{"compound": "hydroxylated anatase TiO2(001), OH_t density = 4.7 nm⁻² (t = terminal)", "system": "reaction O-Ti(OtBu)3* + H2O → O-Ti(OH)(OtBu)2* + tBuOH (co-reactant's ligand exchange; following O-H* + Ti(OtBu)4 → O-Ti(OtBu)3* + tBuOH; the grafted Ti is bonded to one O and one OH of the surface), cell cross-section 1.28 nm² parallel to the surface", "method": "r2SCAN+rVV10", "Ti-O distance at the transition state (a bond that the reaction forms) [Å]": 2.01, "H-O distance at the transition state (a bond that the reaction forms, shorter of two) [Å]": 0.99, "H-O distance at the transition state (a bond that the reaction forms, longer of two) [Å]": 1.11, "O-H distance at the transition state (a bond that the reaction breaks, shorter of two) [Å]": 1.31, "O-H distance at the transition state (a bond that the reaction breaks, longer of two) [Å]": 1.69, "Ti-O distance at the transition state (a bond that the reaction breaks) [Å]": 2.15}